We ran PBE on a neutral Al vacancy (site 4 of 4) in InAl2N3 (P3m1) (36-atom cell) (remark: doubtful: the moment doesn't fit the electron count, so bands are partly filled on this k-mesh) and found that its net spin moment of the cell is 2.75 μB and its largest spin moment on one atom is 0.399 μB.
We ran LDA on $\mathrm{Ta_{Sn}}$ in SnSSe (P$\bar{3}$m1) (doped with 12.5% tantalum) (remark: doubtful) and found that its net spin moment of the cell is 0.001 μB and its largest spin moment on one atom is 0.000 μB.
We ran PBEsol on MgMnMo$_2$N$_4$ (magnesium manganese molybdenum nitride) (P$\bar{3}$m1) and found that its density of states within about 0.4 eV of the Fermi level is 0.296 states/eV per atom, its spin polarisation near the Fermi level is -0.37 %, its shear modulus (Hill average) is 187.5 GPa, its Young's modulus (Hill average) is 460.7 GPa, its elastic constant C11 is 563.5 GPa and its elastic constant C12 is 163.9 GPa.
When a sheet of HfSnS3Se (Cm) (2 layers) is calculated with rev-vdW-DF2 (remark: doubtful: the gap is so narrow that the bands may be crossed or inverted), the calculated smallest direct gap is 0.662 eV.